MnP-type NiSi (Pnma) by optB88-vdW//rev-vdW-DF2 -> heat of formation at 298 K from harmonic phonons -0.421 eV atom⁻¹
orthorhombic NiP (Pbca) by optB88-vdW//rev-vdW-DF2 (remark: not checked against measurements) -> formation enthalpy at 298 K including harmonic vibrational contributions, with solid Ni and black phosphorus as reference states -0.417 eV atom⁻¹
rock-salt TaC (Fm-3m) by r²SCAN+rVV10//rev-vdW-DF2 (remark: not checked against measurements) -> heat of formation at 298 K from harmonic phonons -0.743 eV atom⁻¹
orthorhombic IrSi by rev-vdW-DF2 (remark: has imaginary modes) -> heat of formation at 298 K from harmonic phonons -0.645 eV atom⁻¹
γ-Cu$_9$Al$_4$ by optB88-vdW//rev-vdW-DF2 -> heat of formation at 298 K from harmonic phonons -0.204 eV atom⁻¹
TiCl4 (P21/c) by rev-vdW-DF2 (remark: not checked against measurements; has imaginary modes) -> enthalpy of formation at 298 K from solid Ti and Cl$_2$ gas at 1 bar (harmonic approximation) -1.729 eV atom⁻¹
WO2Cl2 (Pmc21) by RPBE//rev-vdW-DF2 (remark: not checked against measurements; has imaginary modes) -> enthalpy of formation at 298 K, harmonic phonons, from solid W with O$_2$ gas at 1 bar and Cl$_2$ gas at 1 bar -1.523 eV atom⁻¹
monoclinic CoP$_2$ (P2$_1$/c) by RPBE//rev-vdW-DF2 (remark: not checked against measurements) -> formation enthalpy at 298 K including harmonic vibrational contributions, with solid Co and black phosphorus as reference states -0.513 eV atom⁻¹